DFT results

C1 Ge3 Si3 Sn1 (Cm, monoclinic), (0 1 0) facet, film thickness 9.5 Å by PBE → computed bandgap 0.0 eV